Mg on Hf's site next to Si on Hf's site in monoclinic HfO2 in P21/c (charge -1, spin 1/2, about C1 symmetry, nucleus: Hf with 7 O at 2.03 to 2.33 Å, 3.51 Å from the atom with the most spin) was studied in DFT-HSE06 (remark: this charge is never the stable one; the isotropic part lacks core polarization), where its ¹⁷⁷Hf A-tensor eigenvalue of smallest magnitude equals -8.16 MHz, its principal component of A(¹⁷⁷Hf) with the second-largest magnitude equals -9.95 MHz and its ¹⁷⁷Hf A-tensor eigenvalue of largest magnitude equals -10.5 MHz.